HSE06 gives Sc2AlN3 [I4/mmm] (+2% biaxial strain in the (001) plane) a V/N of 10.8 Å3/atom.
r2SCAN gives InGaB2As4 [Amm2] a V/N of 19.2 Å3/atom.
LDA gives Zr3S5Te [P3m1] a V/N of 22.2 Å3/atom.
AM05 gives Mg2Cd3S5 [R3m] (-0.75% biaxial strain in the (0001) plane) a V/N of 24.2 Å3/atom.